First-principles data

| formula | space group | system | method | remark | result |
|---|---|---|---|---|---|
| delta1-MoN | - | - | DFT (r2SCAN) | - | orientation-averaged linear CTE (1000 K) 9.5 ppm/K; orientation-averaged linear CTE (1300 K) 9.6 ppm/K |
| GeV₄Se₄S₄ | F4̄3m | - | DFT (r2SCAN) | may be too low, without LO-TO splitting | upper limit of the phonon spectrum 425 cm-1 |
| ZnInAlTe₃Se | P1 | - | r2SCAN and r2SCAN+rVV10 | - | n for E ∥ (θ = 57° from z, φ = −131° from x) 2.722; n for E ∥ (θ = 33° from z, φ = 44° from x) 2.786; n for E ∥ (θ = 88° from z, φ = 137° from x) 2.849 |
| Sr₂Cu₂S₃ | C2/m | n-type carriers | r2SCAN + spin-orbit coupling | The undoped crystal's own electrons and holes change the coefficient by 10 μV/K or more up to 10¹⁸ per cm³ at 900 K, and the second set's often at heavier doping and lower temperature too. Those values hang on the gap, and on giving electrons and holes the same relaxation time. r2SCAN usually makes a gap too narrow. HSE06 gives these bands a gap of 1.84 eV | S at carrier concentration 1e+18 cm⁻³ and T = 300 K -468 uV/K; S at carrier concentration 1e+19 cm⁻³ and T = 300 K -274 uV/K; S at carrier concentration 1e+20 cm⁻³ and T = 300 K -111 uV/K; S at carrier concentration 1e+21 cm⁻³ and T = 300 K -22 uV/K |
| ν-NdBO₃ | - | at T = 300 K | DFT (r2SCAN) | - | phonon thermal conductivity 2.7 W m⁻¹ K⁻¹; κ_lat without phonon-isotope scattering 2.7 W m⁻¹ K⁻¹; lattice thermal conductivity of a polycrystal with 100 nm grains 2.2 W m⁻¹ K⁻¹; phononic thermal diffusivity 1.2 mm²/s; C_V/V 2.24 MJ/(m³ K); anharmonic phonon linewidth as a percentage of phonon frequency (weighted by heat capacity) 2.8 |
| BaPr2In2O7 | P42/mnm | - | DFT (r2SCAN) | without LO-TO splitting | top zone-centre optical mode 677 cm-1 |
| AgCuSc2O4 | P-6m2 | at 600 K | DFT (r2SCAN) | - | phonon thermal conductivity 8.7 W m⁻¹ K⁻¹; κ_lat without phonon-isotope scattering 8.7 W m⁻¹ K⁻¹; lattice thermal conductivity of a polycrystal with 100 nm grains 6.5 W m⁻¹ K⁻¹; phononic thermal diffusivity 3.0 mm²/s; C_V/V 2.93 MJ/(m³ K); anharmonic phonon linewidth as a percentage of phonon frequency (weighted by heat capacity) 5.8 |
| CuAuSn | I4/mmm | - | DFT (r2SCAN) | - | superconducting gap Δ 0.060 meV; London penetration length 33 nm; superconducting coherence length 2700 nm; renormalized Sommerfeld coefficient γ_0(1 + λ_ep) 3.0 mJ/(K² mol of formula units); density of states at the Fermi level for both spins 0.29 per eV per atom; ħω_p 7.4 eV |
| Na₂Cu(NO₃)₄ | P2₁/c | - | DFT (r2SCAN) | - | mean Na on-site force constant 40 N/m; mean Cu on-site force constant 221 N/m; mean N on-site force constant 949 N/m; mean O on-site force constant 392 N/m |
| Cs₅TlCl₆ | C2/m | - | r2SCAN+rVV10 | - | calculated bandgap energy 5.03 eV |
| Ca2CuF6 | Cmce | at 300 K | DFT (r2SCAN) | - | phonon thermal conductivity 3.6 W m⁻¹ K⁻¹; κ_lat without phonon-isotope scattering 3.6 W m⁻¹ K⁻¹; lattice thermal conductivity of a polycrystal with 100 nm grains 2.8 W m⁻¹ K⁻¹; phononic thermal diffusivity 1.3 mm²/s; C_V/V 2.78 MJ/(m³ K); anharmonic phonon linewidth as a percentage of phonon frequency (weighted by heat capacity) 3.5 |
| SrTi(PO4)2 | C2/c | - | DFT (r2SCAN) | - | percent change in lattice parameter a per 1% change in volume 0.58; Δb/b (%) per 1% ΔV/V 0.06; percentage change in lattice constant c for a volume change of 1% 0.46 |
| Zn3BeTe4 | I-42m | holes | HSE06 + spin-orbit coupling | - | (S²σ/τ)_max at T = 300 K 5.7 ×10¹⁰ W/(m K² s); (S²σ/τ)_max at T = 600 K 17 ×10¹⁰ W/(m K² s); (S²σ/τ)_max at T = 900 K 31 ×10¹⁰ W/(m K² s) |
| L12 TiIr₃ | - | at T = 300 K | DFT (r2SCAN) | - | cubic anharmonicity of the forces at classical thermal amplitudes as a percentage of the harmonic term 13; four-phonon scattering as a percentage of all scattering of heat-carrying phonons 6; Wigner coherence term as a percentage of total κ_L 1 |
| NiCrTiS₄ | Imma | at T = 600 K | DFT (r2SCAN) | - | cutoff frequency for 50% of the phonon heat transport in 100 nm grains 65 cm-1; cutoff frequency for 90% of the phonon heat transport in 100 nm grains 179 cm-1 |
| Cs3SiF7 | P4/mbm | electrons | HSE06 + spin-orbit coupling | - | S at carrier concentration 1e+18 cm⁻³ and T = 600 K -479 uV/K; S at carrier concentration 1e+19 cm⁻³ and T = 600 K -284 uV/K; S at carrier concentration 1e+20 cm⁻³ and T = 600 K -113 uV/K |